{"formula": "bare W(110) surface versus an amorphous Si₃N₄ surface with 4.3 NH₂ per nm² and 4.3 NH per nm²", "case": "initial uptake of MoCl5 after the inhibitor thiophene (100 Pa; a layer with a one-molecule gap in each cell wherever it stays), P_prec = 10 Pa", "xc": "transition-state theory on rev-vdW-DF2//r²SCAN+rVV10 (no better than guessing on published processes)", "remark": "this method missed its lab check on sticking probabilities; first steps on ideal surfaces, not a film's selectivity; one patch of a glass that a learned potential made; the limits are for a further step that takes 1 s or no time; the slab has a lower form; this approach missed its lab check on selectivity; uptake on Si3N4 may be too high; uptake on W(110) may be too high", "lower limit of the common logarithm of the W(110)-to-Si₃N₄ uptake-rate ratio at 550 °C": 0.4, "upper limit of log10(R_W(110)/R_Si₃N₄) for uptake at 550 °C": 1.4}